DFT results

With PBEsol+D3(BJ), we obtain for InSeF in #12 (remark: doubtful: it includes the strain energy of another functional's geometry) a formation enthalpy of -1.32 eV atom⁻¹.
Calculations on Bi$_{2}$Pb$_{2}$RbCs in #44 with HSE06 yield a formation enthalpy of -0.31 eV atom⁻¹.
Calculations on SnWV$_{4}$ in #65 with PBEsol yield a formation enthalpy of 0.09 eV atom⁻¹.
With PBEsol, we obtain for TlKCl$_{2}$ in #160 a formation enthalpy of -1.47 eV atom⁻¹.
Calculations on FrRuF6 in R-3m with PBEsol yield a formation enthalpy of -2.14 eV atom⁻¹.
With r2SCAN+SOC, we obtain for Cd$_{2}$Pb$_{4}$TeSe$_{5}$ in #5 (remark: doubtful: it includes the strain energy of another functional's geometry) a formation enthalpy of -0.55 eV atom⁻¹.
With HSE06+D3(BJ), we obtain for Nb$_{2}$Te in #129 (remark: doubtful: it includes the strain energy of another functional's geometry) a formation enthalpy of -0.36 eV atom⁻¹.
With MACE-MPA-0 (machine-learned potential), we obtain for CoRb$_{3}$H$_{6}$ in #225 a formation enthalpy of -0.22 eV atom⁻¹.
Calculations on Ca$_{2}$OS in #59 with r2SCAN yield a formation enthalpy of -2.77 eV atom⁻¹.
Calculations on Sc$_{3}$SbTe$_{2}$ in #15 with SevenNet-l3i5 (machine-learned potential) yield a formation enthalpy of -1.13 eV atom⁻¹.
Calculations on MoNb$_{2}$Hf in #123 with PET-MAD-S 1.6 (machine-learned potential) yield a formation enthalpy of -0.07 eV atom⁻¹.
With HSE06, we obtain for Nb$_{8}$Ta$_{3}$ in #12 (remark: doubtful: it includes the strain energy of another functional's geometry) a formation enthalpy of 0.00 eV atom⁻¹.
With r2SCAN, we obtain for Ti3CuZn2 in P4/mmm a formation enthalpy of -0.16 eV atom⁻¹.
Calculations on Cu4PdO8 in F-43m with LDA (remark: doubtful: it includes the strain energy of another functional's geometry) yield a formation enthalpy of -0.44 eV atom⁻¹.
With PBEsol, we obtain for Ga$_{3}$PdSc$_{4}$ in #123 a formation enthalpy of -0.72 eV atom⁻¹.
Calculations on AuRhNb in #107 with OFR2 (remark: doubtful: it includes the strain energy of another functional's geometry) yield a formation enthalpy of -0.33 eV atom⁻¹.
With OFR2, we obtain for BaSrSn2Zn2Sb4 in Cm (remark: doubtful: it includes the strain energy of another functional's geometry) a formation enthalpy of -0.46 eV atom⁻¹.
With PBEsol, we obtain for Al$_{10}$Ru$_{5}$Mn in #107 a formation enthalpy of -0.59 eV atom⁻¹.
Calculations on Nb$_{2}$PdS$_{6}$ in #12 with PET-MAD-S 1.6 (machine-learned potential) (remark: doubtful: it includes the strain energy of another functional's geometry) yield a formation enthalpy of -0.99 eV atom⁻¹.
With SG4, we obtain for pyrite-type PdSe$_{2}$ a formation enthalpy of -0.30 eV atom⁻¹.
Calculations on CdO in #140 with MACE-MPA-0 (machine-learned potential) yield a formation enthalpy of -1.10 eV atom⁻¹. Experiment gives CdO (cubic, Fm-3m) a formation enthalpy of -60.86 kcal/mol (298 K).
Calculations on GaAl4AsSb4 in Imm2 with HSE06 yield a formation enthalpy of -0.32 eV atom⁻¹.
Calculations on YScCu2O4 in P-3m1 with LDA (remark: doubtful: it includes the strain energy of another functional's geometry) yield a formation enthalpy of -2.57 eV atom⁻¹.
Calculations on Ni$_{3}$ZnMg$_{4}$O$_{8}$ in #187 with r2SCAN yield a formation enthalpy of -2.00 eV atom⁻¹.